monoclinic Pb3Zn2SeSTe3 (Cm) | hybrid DFT (HSE06) (remark: doubtful: it includes the strain energy of another functional's geometry) | energy relative to the composition-weighted average of Pb3Zn2S2Te3 and Pb3Zn2Se2Te3 in their Cm forms: -2.868 meV per atom